Computed values

Rhenium on the silicon site (ReSi) in cubic cobalt disilicide (CoSi2) (Fm-3m, No. 225) was studied in r2SCAN meta-GGA, where its net Bader charge of rhenium equals 0.28 e, its Re magnetic moment equals 0 Bohr magnetons, its Ω_rel equals 4.6 Å3, its minimum Re-Co distance equals 2.30 Å and its minimum Re-Si distance equals 2.69 Å.
Within r2SCAN meta-GGA, Ta-site Re in amorphous TaB2 (mean over sites) (remark: a learned potential made the glass) is found to have a Q_B(Re) of 0.32 e, a V_Bader(Re) of 15.0 Å3, a μ(Re) of 0 Bohr magnetons and a d_min(Re–X), X = any neighbouring atom of 2.17 Å.
Within r2SCAN meta-GGA, W-site Re in amorphous Ni55W45 (mean over sites) (remark: a learned potential made the glass) is found to have a Q_B(Re) of -0.29 e, a V_Bader(Re) of 16.9 Å3, a μ(Re) of 0 Bohr magnetons and a d_min(Re–X), X = any neighbouring atom of 2.51 Å.
Within r²SCAN+rVV10, one Re atom on a free-standing octahedral (1T) HfSe2 monolayer missing one Se atom from the upper face and a nearest Se atom from the lower face (where it lands) is found to have a Q_B(Re) of -0.99 e, a Hirshfeld magnetic moment of Re of 0.79 Bohr magnetons, a total magnetisation of 1 Bohr magnetons, a shortest Re-Hf distance of 2.50 Å and a shortest Re-Se distance of 2.86 Å.
Within r2SCAN meta-GGA, Re_i migration in cubic titanium monocarbide (TiC) (Fm-3m, No. 225) is found to have a net atomic charge of Re from Bader analysis, lowest-energy state of 1.13 e, a local magnetic moment on Re in the most stable configuration of 0 Bohr magnetons, a relaxation volume Ω_rel of the lowest-energy state of 24.3 Å3, a closest Re-C contact in the lowest-energy structure of 1.94 Å and a closest Re-Ti contact in the lowest-energy structure of 2.35 Å.